DFT results

crystal	symmetry	case	method	result
Rh4CuAl3	R-3m, #166	+1% [1-100] uniaxial strain, lateral dimensions fixed	optB88-vdW	DOS near EF (about ±0.2 eV) 0.363 states/eV per atom
Li2CaAg2Bi2	R-3m, #166	-	PBEsol	DOS near EF (about ±0.2 eV) 0.177 states/eV per atom
TaP	Fm-3m, #225	-	SCAN	DOS near EF (about ±0.2 eV) 0.661 states/eV per atom; mean Fermi velocity ⟨vF⟩ 7.666 10⁵ m/s
SrAlBr6	Fm-3m	-	r2SCAN-L	DOS near EF (about ±0.2 eV) 1.185 states/eV per atom